DFT results

Q: What does r²SCAN give for the MoRh₃/β-Ga₂O₃(100) interface?
A: The interface energy is 2.42 J m-2.

Task: estimate the r²SCAN result for ZrPt3 on InAlP2(001).
Answer: interface energy 0.80 J m-2

Q: What does r²SCAN give for NbPd3 on Si(110)?
A: The interface energy is -0.21 J m-2.

Q: What does r²SCAN give for the VIr/4H-SiC(0001) interface?
A: The interface energy is 1.24 J m-2.

Task: estimate the r²SCAN result for Lu3Si5 on SiGe(110).
Answer: interface energy 0.61 J m-2

Task: estimate the r²SCAN result for Be on O-terminated diamond(001).
Answer: interface energy -5.11 J m-2

Task: estimate the r²SCAN result for TaRu on GaSb(110).
Answer: interface energy 0.26 J m-2

Task: estimate the r²SCAN result for the Rh₂Ge/Si(111) interface.
Answer: interface energy -0.71 J m-2

Q: What does r²SCAN give for TiNi3 on Ge(111)?
A: The interface energy is 0.93 J m-2.

Q: What does r²SCAN give for the Mo/N-terminated diamond(111) interface?
A: The interface energy is 2.02 J m-2.

Task: estimate the r²SCAN result for Ni2Si on ZnS(110).
Answer: interface energy 1.26 J m-2

Q: What does r²SCAN give for the IrSi/Si(110) interface, with segregated Bi?
A: The interface energy is 1.33 J m-2.

Q: What does r²SCAN give for the Mo₈P₅/GaAs(100) interface?
A: The interface energy is 1.24 J m-2.

Q: What does r²SCAN give for the Ni₃Si/Si(110) interface, with segregated Ga?
A: The interface energy is 0.58 J m-2.

Task: estimate the r²SCAN result for the Pt₂Si/Si(100) interface, with segregated Sb.
Answer: interface energy 0.70 J m-2

Task: estimate the r²SCAN result for PtSi on InAlP2(001).
Answer: interface energy 0.69 J m-2